We ran optB88-vdW//rev-vdW-DF2 on cyclo[C(CH₂)CHCHCHCH]* + O* → cyclo[C(CH)CHCHCHCH]* + OH* on Ir(111) (remark: not checked against measurements) and found that its reaction energy with each species adsorbed separately is 0.93 eV.

We ran rev-vdW-DF2 on the reaction AlH2(N(CH3)3)* → AlH(N(CH3)3)* + H* on Al/Ni-terminated NiAl(110) (remark: this method puts whole depositions too far uphill) and found that its reaction energy with each species adsorbed separately is -0.03 eV.

We ran HSE06-D3(BJ)//r2SCAN+rVV10 on the reaction N-H* + TiBr4 → N-TiBr3* + HBr on amorphous Si₃N₄, surface groups: 4.3 NH₂/nm² + 4.3 NH/nm² (surface cell area 1.16 nm²) (remark: r2SCAN+rVV10 missed its lab check on barriers; its edge-sharing tetrahedra may be unusually reactive; one patch of a glass that a learned potential made; the saddle may be that of another motion; the slab has a lower form) and found that its transition-state energy referenced to the reactants at infinite separation is -0.82 eV.

We ran r2SCAN on HSE06 geometries on substitutional Ni on the Si site (Ni_{Si}) in 4H-silicon carbide (P6₃mc) (4H polytype, charge 0, spin 1, on the hexagonal site of Si, about Cs symmetry, nucleus: C with 4 Si at 1.88 to 1.89 Å, 4.74 Å from the atom with the most spin, mean of 2 alike) (remark: in a test radical the isotropic part was over 25% off the all-electron value) and found that its ¹³C isotropic hyperfine parameter a_iso is 5.86 MHz and its ¹³C anisotropic hyperfine parameter b (A∥ = a + 2b) is 1.30 MHz.

We ran r²SCAN on H interstitial in amorphous In-Ga-O (In:Ga = 2:1) (averaged across samples) (remark: a learned potential made the glass; the activation energy is too high, to judge by measurements) and found that its effective long-range hopping barrier with the deepest site as energy zero, charge +1 is 1.38 eV.

When the reaction Ti* + 4 F* + 2 Hhfac(g) → Ti vacancy + TiF2(hfac)2(g) + 2 HF(g) at a top Ti atom (originally bonded to 4 O and 2 F) on fluorinated anatase TiO₂(101), with 10.3 F per nm² (1.16 nm² supercell) is calculated with r2SCAN+rVV10 (remark: this method missed its lab check on which materials etch), the ΔE_rxn per atom removed (overall reaction) is 3.54 eV.

When an O atom (in ClMoO2; bonded to Mo; accepting an H bond from O; one of 2 alike) of the adsorbed product of the step O-SiMe3* + MoO2Cl2 → O-MoO2Cl* + SiMe3Cl (earlier: SiMe3(NMe2) binds at O-H and loses NMe2 as HNMe2) on α-cristobalite SiO₂(101) surface with 4.9 single silanol groups per nm² (adsorbate coverage of 0.61 per nm²) is calculated with r2SCAN on r2SCAN+rVV10 geometries (remark: the product may have lower forms), the initial-state Bader charge of O (no core hole) is -0.83 e, the q_Bader(O) with the core hole (hole charge included) is -0.53 e, the increase in the adsorbate's Bader electron population with the core hole (an overestimate of the charge transfer) is 0.26 and the difference between the highest and lowest initial-state O 1s shifts of like atoms is 0.14 eV.

When the reaction Si3H8* + Cl* → SiH3SiH2SiH2* + HCl* on Si-terminated IrSi(011) (axes b < a < c) is calculated with rev-vdW-DF2 (remark: this method missed its lab check; only an estimate, as no saddle converged; further bonds break past the saddle), the reaction barrier referenced to the separately adsorbed reactants is 0.33 eV.

When Ge diffusion along the Σ5(210)[001] STGB in fcc Al is calculated with r²SCAN (remark: this method missed its lab check), the total activation energy for diffusion along [001] is 0.70 eV, the total activation energy for diffusion along [12̄0] is 1.00 eV, the minimum activation energy over directions, referenced to bulk diffusion is -0.67 eV and the segregation-corrected activation energy difference, Q_gb + E_seg − Q_bulk (easiest direction) is -1.08 eV.

When Ga-doped polar orthorhombic Hf₀.₅Zr₀.₅O₂ (Pca2₁) with Ga on 6.25% of cation sites and charge-compensating vacancies on 1.56% of O sites (+2% biaxial strain relative to the polar phase's (001) plane, lowest-energy orientation for this phase, one Hf₁₅Zr₁₅Ga₂O₆₃ SQS cell) is calculated with r2SCAN+rVV10, the volume per cation is 34.08 Å³ and the half the trace of the in-plane stress tensor (tensile positive) is 5.5 GPa.

We ran GGA-PBEsol on chlorine interstitial at a screw dislocation with Burgers vector b = 1/2⟨111⟩ in molybdenum (Mo) (Im3̄m) (dislocation with b = 1/2⟨111⟩ lying along ⟨111⟩, defect–image distance 8.1 Å along the line) (remark: the same calculation in r2SCAN missed its lab check in other metals) and found that its segregation energy to the dislocation, sign chosen so that positive means attraction is 3.48 eV.

We ran optB88-vdW//r2SCAN+rVV10 on trimethoxy(propyl)silane adsorbed on hydroxylated monoclinic ZrO2(-111), with 4.5 bridging OH per nm² (1.33 nm² cell) (remark: not checked against measurements; includes a rearrangement of the surface) and found that its molecular E_ads, negative for exothermic adsorption is -2.02 eV.

We ran PBEsol on rescaled r2SCAN geometries on a free-standing 0.99 nm diameter [0001] nanowire of Ru (P63/mmc) (24 atoms per repeat, 300 K, current along the wire) (remark: not checked against measurements; functionals differ widely on its moments) and found that its ballistic conductance is 9.81 G₀, its ballistic electrical conductance divided by cross-section area is 1.01 ×10¹⁵ S/m², its ballistic conductance per area normalized to the bulk value is 0.596, its conductivity normalised by its bulk value at the same constant τ is 0.186 and its relative contribution of the higher-conductance spin channel to the ballistic conductance is 50 %.

We ran DD-r2SCAN on an O interstitial (Oᵢ) in bixbyite indium oxide (μ_tot(q = +2) = 0 μB, μ_tot(q = +1) = 1 μB, q = +2 in a metastable atomic configuration) (remark: from an extrapolated curve; such values missed their lab check) and found that its Franck–Condon energy E_FC in final charge state +2, from the ground-state geometry of initial charge state +1 is 2.15 eV and its Franck–Condon energy E_FC in final charge state +1, from the ground-state geometry of initial charge state +2 is 4.32 eV.

We ran r²SCAN on the nitrogen-on-oxygen substitutional defect in InGaZnO₄ (amorphous, low density, 5.24 g/cm³) (O site with Zn–O = 2.00 Å and In–O = 2.04, 2.05 Å before defect formation) (remark: a learned potential made the glass; not checked against measurements, and a related check on crystals missed; one site in one model) and found that its charge-state transition level (+/−) referenced to the VBM is 0.75 eV.

We ran ωB97M-V//r2SCAN+rVV10 on borazine adsorbed on hydroxylated α-Al2O3(0001), with 15.3 bridging OH per nm² (intact molecule, surface coverage 0.73 nm^-2) (remark: not checked against measurements) and found that its E_slab+ads − E_slab − E_ads,free is -0.56 eV.

We ran scalar-relativistic PBE0 on a pair of neutral Sr and Tl atoms in vacuum (most stable electronic state found, E = 0 for the dissociated atoms) (remark: not checked against measurements) and found that its interaction energy ΔE_int at 0.35 Å is 10431.5 eV, its interaction energy ΔE_int at 0.4 Å is 7197.4 eV, its interaction energy ΔE_int at 0.45 Å is 5054.5 eV, its interaction energy ΔE_int at 0.5 Å is 3601.8 eV, its interaction energy ΔE_int at 0.6 Å is 1967.7 eV and its interaction energy ΔE_int at 0.7 Å is 1157.8 eV.

We ran HSE06 on w-Al₀.₆₇Sc₀.₃₃N with 12.5% Si and 4.17% compensating vacancies on the cation sublattice (σ = 0, single SQS configuration, Al₂₄Sc₁₆Si₆N₄₈) (remark: not checked against measurements) and found that its lattice constant a is 3.246 angstrom and its cell parameter c is 4.986 angstrom.

We ran rev-vdW-DF2 on Al(C2H5)Cl adsorbed on Al-terminated Al3Ta(110) and found that its nearest surface Ta distance from adsorbate Al is 2.69 angstrom, its shortest bond from adsorbate Al to surface Al is 2.93 angstrom, its nearest surface Al distance from adsorbate Cl is 2.41 angstrom, its Al–C bond length in the adsorbate is 1.98 angstrom, its maximum C-H bond length within the adsorbate is 1.11 angstrom and its length of the C–C bond in the adsorbed state is 1.54 angstrom.

When ZB GaN containing germanium dopants on 18.8% of cation sites and compensating cation vacancies at a site fraction of 6.25% (σ = 0, single SQS configuration, Ga₃₆Ge₉N₄₈) is calculated with r2SCAN+rVV10 (remark: not checked against measurements), the lattice constant a is 4.475 angstrom.

When the gas-phase oxidative addition Rh(C2H4)(acac) + CH3CH2I → Rh(C2H4)(C2H5)(acac)I (acac: acetylacetonate) is calculated with transition-state theory with Eckart tunneling on r2SCAN-D4//ωB97X-D3(BJ) (remark: the same calculation in ωB97M-V missed its lab check on rates; overstated, as the saddle lies below the reactants; may be far slower at low pressure; backside and radical paths weren't searched), the common logarithm of the high-pressure limiting rate coefficient in cm³ molecule⁻¹ s⁻¹ at 100 °C is -9.7, the common logarithm of the high-pressure limiting rate coefficient in cm³ molecule⁻¹ s⁻¹ at 200 °C is -10.3, the common logarithm of the high-pressure limiting rate coefficient in cm³ molecule⁻¹ s⁻¹ at 300 °C is -11.2 and the common logarithm of the high-pressure limiting rate coefficient in cm³ molecule⁻¹ s⁻¹ at 400 °C is -11.8.

We ran RPBE ΔSCF on r2SCAN+rVV10 geometries on a C atom (in C5H5; bonded to H and 2 C) of reacted MgCp2 (split into C5H5Mg (on Cu) and C5H5 (on Cu)) on uncovered (111) face of copper (adsorbate coverage of 1.14 per nm²) (remark: not checked against measurements; other products may be lower) and found that its core-level C 1s binding-energy shift (relative to C bonded to H, 2 C and Mg in gaseous MgCp2, after adding the adsorbate-free surface's work function) is -1.07 eV.

We ran transition-state theory on HSE06-D3(BJ)//r2SCAN+rVV10 on dichlorobis(cyclopentadienyl)hafnium adsorbed on a full inhibitor layer of aniline (bound by aniline + OH* → C6H6N* + H2O; 4.2 per nm²) on amorphous HfO₂ with 6.7×10¹⁴ OH/cm² (surface cell area 1.19 nm²) (remark: not checked against measurements; one patch of a glass that a learned potential made; with estimated vibrations) and found that its Arrhenius desorption activation energy of the intact molecule at 250 °C is 0.67 eV, its log10 of the rate constant for non-dissociative desorption in s⁻¹ at 150 °C is 9.6, its log10 of the rate constant for non-dissociative desorption in s⁻¹ at 250 °C is 11.2 and its log10 of the rate constant for non-dissociative desorption in s⁻¹ at 350 °C is 12.2.

When the gas-phase dissociative ionization e⁻ + TeO2F → TeOF⁺ + O + 2 e⁻ is calculated with r2SCAN-D4//ωB97X-D3(BJ) (remark: not checked against measurements), the thermochemical onset at 0 K is 12.13 eV.

We ran RPBE on rescaled r2SCAN geometries on a free-standing (100) slab, 1.95 nm thick, of IrAl (Pm3̄m) (atomic layers: 13, termination: Al on both faces) (remark: the relaxation wasn't fully converged) and found that its maximum magnetic moment per atomic site is 0.16 Bohr magnetons, its minimum local magnetic moment (negative if antiparallel to the largest) is 0.00 Bohr magnetons and its summed site magnetic moments Σm_i per 13-atom cell is 0.66 Bohr magnetons.

When gaseous WF5(NMe2) is calculated with PBE0-D3(BJ), the μ is 5.42 D, the highest occupied molecular orbital eigenvalue, ε_HOMO is -8.25 eV, the calculated HOMO–LUMO gap is 4.47 eV, the vibrational zero-point energy is 246.9 kJ mol⁻¹, the entropy at 298 K and standard pressure is 448 J/(mol K) and the calculated harmonic wavenumber of the strongest IR absorption band is 681 cm^-1.

We ran PBE0-D3(BJ)/SMD//B3LYP-D4 on the aqueous cleavage of the Ge-O bond of Ge(GeH3)3-OH (a cluster model of germanium) by HF with H3O⁺ (extra explicit H2O: 3, etchant: 1 mol/L, preassociated, mechanism: associative) (remark: this method missed its lab check) and found that its Gibbs energy change ΔG for forming the prereaction complex from the separated reactants at 25 °C is 1.9 kJ mol⁻¹, its free energy of TS1 (Ge–F formation with H transfer) relative to the isolated reactants at 25 °C is 20.3 kJ mol⁻¹, its ΔG(INT) vs. separated reactants (adduct, 25 °C) is 14.6 kJ mol⁻¹, its Gibbs free energy of TS2 (Ge–O bond cleavage with H transfer) relative to the separated reactants at 25 °C is 14.7 kJ mol⁻¹ and its ΔG of the product complex vs. separated reactants (25 °C) is -6.0 kJ mol⁻¹.

When the gas-phase reaction Mg(nacnac)2 → Mg(nacnac) + nacnac (nacnac: N,N'-dimethyl-2,4-pentanediiminato) is calculated with r2SCAN-D4//PBE0-D3(BJ) (remark: not checked against measurements), the BDE at 298 K is 444.6 kJ mol⁻¹.

When Gd-doped polar orthorhombic Hf₀.₅Zr₀.₅O₂ (Pca2₁) with Gd on 6.25% of cation sites and charge-compensating vacancies on 1.56% of O sites (-2% biaxial strain relative to the polar phase's (001) plane, lowest-energy orientation for this phase, one Hf₁₅Zr₁₅Gd₂O₆₃ SQS cell) is calculated with r2SCAN+rVV10, the effective coordination number of gadolinium is 6.4, the mean bond length around Gd is 2.292 angstrom, the effective coordination number of hafnium is 6.7, the mean bond length around Hf is 2.129 angstrom, the effective coordination number of zirconium is 6.6 and the mean bond length around Zr is 2.139 angstrom.

We ran PBEsol ΔSCF on r2SCAN+rVV10 geometries on a Si atom (bonded to 3 Cl and Si; one of 2 alike) of intact adsorbed Si2Cl6 on bare Rh(111) (coverage 1.01 per nm²) (remark: not checked against measurements; at best metastable, as a reacted form is lower) and found that its Si 2p3/2 core-level shift relative to Si bonded to 3 Cl and one Si in gas-phase Si₂Cl₆ after adding the work function of the adsorbate-free surface is -1.55 eV.

We ran B2GP-PLYP-D3(BJ)//ωB97X-D3(BJ) on the removal of one bromine atom from an isolated CrOBr₃ molecule to leave CrOBr₂ (remark: not checked against measurements; spin-contaminated) and found that its bond cleavage energy at 0 K is 1.50 eV.

When S at a vacancy trap on the Co sublattice of cobalt aluminide (CoAl) (Pm3̄m) (S coordination: 8 Al + 6 Co, incl. E_f of the Co vacancy, μ_S from S₂(g), μ_Co from elemental Co) is calculated with RPBE on rescaled r2SCAN geometries (remark: not checked against measurements; run without spin, though r2SCAN would give the crystal moments), the heat of solution without zero-point correction is 2.58 eV and the heat of solution with the ZPE correction calculated in r2SCAN is 2.60 eV.